| Formula | Space group | System | Theory | Surface energy γ [J m-2] |
|---|---|---|---|---|
| (100)-oriented GaAl2SbAs2 surface | No. 119 | 6.3 Å film | PET-OMat-S (machine-learned potential) | 0.60 |